Compound  Space group  Functional  Remark  Energy of formation [eV/atom]
HfSc2Pt2Ag3  Amm2, #38  MACE-MPA-0 (machine-learned potential)  -  -0.66
Mg2GaSbN4  Pmc2_1, #26  optB88-vdW  doubtful: it includes the strain energy of another functional's geometry  -0.60
Pd3AuBi6Sb2  R-3, #148  r2SCAN+SOC  doubtful: it includes the strain energy of another functional's geometry  -0.14
Hf5TaC2  P3m1  r2SCAN  -  -0.52
Cd4OS3  Pmn21  PBEsol  -  -0.71
In4Al2P2SbAs3  Pm, #6  PBEsol  -  -0.23
Hf2ZrN2  R3m  HSE06  doubtful: it includes the strain energy of another functional's geometry  -1.45
Sc3SiSe2  Immm, #71  LDA  doubtful: it includes the strain energy of another functional's geometry  -1.44
YLuSb2O8  C2, #5  HSE06  -  -2.41
ordered Zr0.75Ti0.25As  P3m1, #156  HSE06  doubtful: it includes the strain energy of another functional's geometry  -1.27
YScSe2  R3m, #160  BEEF-vdW  doubtful: it includes the strain energy of another functional's geometry  -1.65
ordered LiAl0.25Ga0.75Se2  I-4m2, #119  HSE06  -  -1.07
Cu5Zn6  Immm, #71  HSE06  doubtful: it includes the strain energy of another functional's geometry  -0.07
Mn11FePt4Pd2Ni2  I4mm, #107  PET-OMat-S (machine-learned potential)  doubtful: it relaxed to a cell whose proportions differ from the given one's by over 8%  -0.16
CuSn2  Fm-3m  r2SCAN+SOC  doubtful: it includes the strain energy of another functional's geometry  0.10
IrCo2  C2/m, #12  TM  doubtful: it includes the strain energy of another functional's geometry  0.05